When the reaction C=C + HF → C(F)-CH of one molecule with one C=C bond in hydrogenated amorphous carbon (a-C:H) with 36% H (modelled as C96H54) (at one 1.34 Å bond picked as typical, with the attacked C bonded to 3 C, and the double bond's other C to 1 H and 2 C at angles of 118° and 118° to the bond, with the molecule beside it, before it reacts) is calculated with r²SCAN+rVV10 (remark: the glass is a bond-switching model), the Bader charge of the attacked C is -0.17 e, the Bader charge of the double bond's other C is 0.16 e, the Bader charge of the molecule's F is -0.78 e and the Bader charge of the transferred H is 0.65 e.